[GGA-PBEsol] orthorhombic MgFeIr (Imma, No. 74), ↑↓↑↓ spin order: mean distance to the nearest neighbour = 2.570 Å
[GGA-PBEsol] monoclinic Ti3Se4 (C2/m, No. 12), under uniaxial strain of +1.5% in the [001] direction, other dimensions fixed: mean distance to the nearest neighbour = 2.543 Å, shortest distance from Ti to its first shell of neighbours = 2.517 Å, longest distance from Ti to its first shell of neighbours = 2.756 Å